Computed values

With LDA, we obtain for C₂CoFeO₆ in R-3 (-1.6% isotropic strain within the (0001) plane) a mean atomic volume of 8.7 Å3/atom.
With PBEsol, we obtain for ordered Si₀.₅Ge₀.₅ in P3m1 (at 2 GPa) a mean atomic volume of 20.9 Å3/atom.
With PBEsol, we obtain for AgAl₉CuIr in P4mm a mean atomic volume of 15.2 Å3/atom.
With PET-MAD-S 1.6 (machine-learned potential), we obtain for ordered PbGe₀.₅Si₀.₅O₄ in Cmm2 (+1% isotropic strain within the (010) plane) a mean atomic volume of 11.3 Å3/atom.